{"formula": "a Se vacancy with added 2 H near the interface of amorphous Al2O3 on monolayer WSe2", "case": "1.6 Å into the monolayer WSe2 from interface 1", "xc": "r²SCAN+rVV10", "remark": "one site in one model; one charge is only metastable; includes a wider rearrangement of the stack; the same calculation in HSE06 missed its lab check", "transition level above valence band of monolayer WSe2 (-2/-3) [eV]": 1.87}